a-SiO₂ with a surface OH coverage of 4.1 per nm², reaction O-H* + Ru(EtCp)2 → O-Ru(EtCp)* + EtCpH (Ru(EtCp)2 = bis(ethylcyclopentadienyl)ruthenium) at a full inhibitor layer of bis(dimethylamino)dimethylsilane (bound by SiMe2(NMe2)2 + H* → SiC4H12N* + C2H7N; 2.1 per nm²), 1.45 nm² of surface per supercell
functional: r2SCAN+rVV10
remark: not checked against measurements; one patch of a glass that a learned potential made; the slab has a lower form
ΔE_TS (vs. separated reactants): 2.27 eV
transition-state energy relative to the adsorbed state: 3.06 eV
adsorbed-product state energy with respect to the isolated reactants: 1.63 eV
reaction energy to the fully separated products, referenced to the separated reactants: 2.26 eV

clean TiN(100) surface, reaction [CHO2]* + MoCl5 → Cl* + [CHO2]MoCl4* at a full inhibitor layer of HCOOH (bound by HCOOH → CHO2* + ½ H2; 5.6 per nm²), 1.78 nm² of surface per supercell
functional: optB88-vdW//r2SCAN+rVV10
remark: not checked against measurements; from a constrained structure, not a true saddle
ΔE_TS (vs. separated reactants): -0.25 eV

clean (0001) facet of Ru, reaction RuCpEt(CO)2 → Ru(C5H5)Et(CO)* + CO* (RuCpEt(CO)2 = dicarbonyl(cyclopentadienyl)(ethyl)ruthenium) at a full inhibitor layer of (dimethylamino)trimethylsilane (bound by SiMe3(NMe2) → SiC5H14N* + ½ H2; 1.9 per nm²), less one molecule per cell,, 1.57 nm² of surface per supercell
functional: optB88-vdW//r2SCAN+rVV10
remark: not checked against measurements
ΔE_TS (vs. separated reactants): -2.34 eV
transition-state energy relative to the adsorbed state: 0.48 eV
E_TS(inhibited) − E_TS(uninhibited), each at its best site: 0.22 eV
adsorbed-product state energy with respect to the isolated reactants: -2.89 eV

clean (110) facet of W, reaction [C6H5N]H* + Mo(NtBu)2(NMe2)2 → [C6H5N]Mo(NtBu)2(NMe2)* + HNMe2 (Mo(NtBu)2(NMe2)2 = bis(tert-butylimido)bis(dimethylamido)molybdenum) at a full inhibitor layer of aniline (bound by aniline → C6H6N* + ½ H2; 2.0 per nm²), 1.48 nm² of surface per supercell
functional: rev-vdW-DF2//r2SCAN+rVV10
remark: not checked against measurements; from a constrained structure, not a true saddle
ΔE_TS (vs. separated reactants): -0.54 eV
transition-state energy relative to the adsorbed state: 0.42 eV

amorphous Si3N4 with 4.3 NH2 and 4.3 NH per nm², reaction N-H* + HfCp(NMe2)3 → N-Hf(C5H5)(NMe2)2* + HNMe2 (HfCp(NMe2)3 = (cyclopentadienyl)tris(dimethylamido)hafnium) at a full inhibitor layer of acetic acid (bound by AcOH + NH2* → C2H3O2* + NH3; 4.3 per nm²), less one molecule per cell,, 1.16 nm² cell
functional: rev-vdW-DF2//r2SCAN+rVV10
remark: not checked against measurements; its edge-sharing tetrahedra may be unusually reactive; one patch of a glass that a learned potential made; the slab has a lower form
ΔE_TS (vs. separated reactants): 0.68 eV
transition-state energy relative to the adsorbed state: 1.41 eV
E_TS(inhibited) − E_TS(uninhibited), each at its best site: 0.99 eV
adsorbed-product state energy with respect to the isolated reactants: 0.18 eV
reaction energy to the fully separated products, referenced to the separated reactants: -0.67 eV

Zr₂Al₂O₇ in non-crystalline form, reaction Al-O + H2O → Al-OH + H-O of one molecule with one Al-O bond, arithmetic mean across 3 typical bonds
functional: rev-vdW-DF2 on r2SCAN+rVV10 geometries
remark: barely checked against measurements; a learned potential made the glass; probably about 0.2 eV too low, to judge by coupled cluster on molecules; the search is unsure in glasses with a metal; many such bonds gave no path; at some sites the attacked bond doesn't fully break; at some sites a higher saddle may lie on the way
reaction barrier measured from the free molecule and the empty glass: 1.49 eV

bare Cu(111), reaction HfCp(NMe2)3 → C11H22HfN3* + H* (by C-H scission; HfCp(NMe2)3 = (cyclopentadienyl)tris(dimethylamido)hafnium) at a full inhibitor layer of butanethiol (bound by BuSH → C4H9S* + ½ H2; 6.1 per nm²), 1.48 nm² cell
functional: rev-vdW-DF2//r2SCAN+rVV10
remark: not checked against measurements; a surface atom is drawn up, over an unknown barrier; from a constrained structure, not a true saddle
ΔE_TS (vs. separated reactants): 3.92 eV
transition-state energy relative to the adsorbed state: 4.39 eV
E_TS(inhibited) − E_TS(uninhibited), each at its best site: 4.27 eV

a-Al₂O₃ with a surface OH coverage of 7.2 per nm², reaction Mo(MeCp)(CO)2(NO) → Mo(MeCp)(CO)(NO)* + CO (Mo(MeCp)(CO)2(NO) = dicarbonyl(methylcyclopentadienyl)(nitrosyl)molybdenum) at a full inhibitor layer of bis(dimethylamino)dimethylsilane (bound by SiMe2(NMe2)2 + H* → SiC4H12N* + C2H7N; 1.8 per nm²), 1.11 nm² of surface per supercell
functional: ωB97M-V//r2SCAN+rVV10
remark: not checked against measurements; an unconfirmed saddle; one patch of a glass that a learned potential made; the slab has a lower form
ΔE_TS (vs. separated reactants): 1.15 eV
transition-state energy relative to the adsorbed state: 1.86 eV
E_TS(inhibited) − E_TS(uninhibited), each at its best site: 1.34 eV

a-HfO₂ with a surface OH coverage of 6.7 per nm², reaction O-H* + Hf(MeCp)2Me(OMe) → O-Hf(MeCp)2Me* + MeOH (Hf(MeCp)2Me(OMe) = methoxo(methyl)bis(methylcyclopentadienyl)hafnium) at a full inhibitor layer of aniline (bound by aniline + OH* → C6H6N* + H2O; 4.2 per nm²), 1.19 nm² of surface per supercell
functional: rev-vdW-DF2//r2SCAN+rVV10
remark: not checked against measurements; a surface atom is drawn up, over an unknown barrier; from a constrained structure, not a true saddle; one patch of a glass that a learned potential made
ΔE_TS (vs. separated reactants): 2.86 eV
transition-state energy relative to the adsorbed state: 3.55 eV
E_TS(inhibited) − E_TS(uninhibited), each at its best site: 3.35 eV